1. a-Al2O3/a-In3GaZn2O8 stack, Al atom (bonded to 4 O at 1.77 to 2.04 Å and 1 N at 2.00 Å; bonded to the added N; 0.3 Å into the amorphous In3GaZn2O8 from the interface) at an O vacancy with added NH (charge 0; 1.1 Å into the amorphous In3GaZn2O8 from the interface) in a stack: DFT-HSE06 (remark: one small model of the interface) Al IAO charge (ground state) 1.23 e
2. Al2O3 (amorphous) on In2O3(001) (bixbyite), Al atom (bonded to 4 O at 1.75 to 1.81 Å; 2.1 Å from the defect's centre; 2.0 Å into the amorphous Al2O3 from the interface) at an O vacancy (charge +2; 1.2 Å into the amorphous Al2O3 from the interface) in a stack: DFT-HSE06 (remark: one small model of the interface) Al IAO charge (ground state) 1.37 e
3. amorphous Al2O3 on amorphous InGa3Zn2O8, Al atom (bonded to 5 O at 1.75 to 2.18 Å; 0.1 Å into the amorphous InGa3Zn2O8 from the interface) in a stack: DFT-HSE06 (remark: one small model of the interface) Al IAO charge (ground state) 1.29 e
4. Al2O3 on the Ga-terminated GaSb(001) surface, Al atom (bonded to 6 O at 1.86 to 2.06 Å; 5.2 Å into the amorphous Al2O3 from the interface) in a stack: DFT-HSE06 (remark: one small model of the interface) Al IAO charge (ground state) 1.29 e
5. Al2O3/SiO2 on Si(001), Al atom (bonded to 6 O at 1.87 to 2.02 Å; 0.9 Å into the amorphous Al2O3 from the SiO2/Al2O3 interface nearest the channel's lower face) in a stack: DFT-HSE06 (remark: one small model of the interface) Al IAO charge (ground state) 1.29 e
6. a-HfO2/a-Al2O3 stack, Al atom (bonded to 5 O at 1.83 to 1.96 Å; 1.6 Å from the defect's centre; 0.1 Å into the amorphous HfO2 from the interface) at an O vacancy (charge +2; 1.7 Å into the amorphous HfO2 from the interface) in a stack: DFT-HSE06 (remark: one small model of the interface; includes a wider rearrangement of the stack) Al IAO charge (ground state) 1.27 e
7. a-Al2O3/a-Si3N4 stack, Al atom (bonded to 1 O at 1.72 Å and 3 N at 1.81 to 1.94 Å; 0.8 Å into the amorphous Si3N4 from the interface) in a stack: DFT-HSE06 (remark: one small model of the interface) Al IAO charge (ground state) 1.21 e
8. a-Al2O3/a-InGaZnO4 stack, Al atom (bonded to 3 O at 1.73 to 1.75 Å and 1 N at 1.91 Å; bonded to the added N; 3.8 Å into the amorphous Al2O3 from the interface) at an O vacancy with added N (charge +2; spin moment 1 μB; 2.5 Å into the amorphous Al2O3 from the interface) in a stack: DFT-HSE06 (remark: one small model of the interface; includes a wider rearrangement of the stack; atoms move off their sites) Al IAO charge (ground state) 1.32 e
9. a-Al2O3/a-SiO2 stack, Al atom (bonded to 4 O at 1.75 to 1.85 Å; 3.6 Å from the defect's centre; 1.5 Å into the amorphous Al2O3 from the interface) at interstitial H (charge +1; 4.0 Å into the amorphous Al2O3 from the interface) in a stack: DFT-HSE06 (remark: one small model of the interface) Al IAO charge (ground state) 1.37 e
10. a-Al2O3/SnO(001), Al atom (bonded to 4 O at 1.75 to 1.88 Å and 1 Sn at 2.97 Å; 0.8 Å into the amorphous Al2O3 from the interface) in a stack: HSE06 on HSE06+D3(BJ) geometries (remark: one small model of the interface) Al IAO charge (ground state) 1.18 e
11. amorphous Al2O3 on amorphous InGaZn4O7, Al atom (bonded to 4 O at 1.77 to 1.89 Å; 1.3 Å from the defect's centre; 2.1 Å into the amorphous Al2O3 from the interface) at an O vacancy with added 2 H (charge +2; 1.4 Å into the amorphous Al2O3 from the interface) in a stack: DFT-HSE06 (remark: one small model of the interface; includes a wider rearrangement of the stack) Al IAO charge (ground state) 1.31 e
12. non-crystalline Al2O3 on top of a single WSe2 monolayer, Al atom (bonded to 4 O at 1.74 to 1.82 Å; 2.2 Å into the amorphous Al2O3 from the interface) in a stack: HSE06 on HSE06+D3(BJ) geometries (remark: one small model of the interface) Al IAO charge (ground state) 1.35 e